Cd3Zn2S2Te3 (space group No. 44), (100) surface, 4.3 Å thin film / r2SCAN / theoretical smallest direct gap 1.656 eV
clausthalite (PbSe), titanium-for-lead substitution, site fraction 1/16 / PBEsol (remark: doubtful: the moment doesn't fit the electron count, so bands are partly filled on this k-mesh) / total spin moment m_s of the cell 1 μB / largest single-site spin moment (m_max) 0.929 μB
ScZr3Cu4 (space group No. 123), (110) surface, 11.3 Å thin film / HSE06 (remark: doubtful: it includes the strain energy of another functional's geometry) / surface formation energy 1.60 J/m²
SrRh2Ga2 (space group No. 139), neutral nitrogen at an interstitial site, periodic cell with 25 atoms / r2SCAN / electronic density of states near the Fermi level (within about 0.4 eV) 0.224 states/eV per atom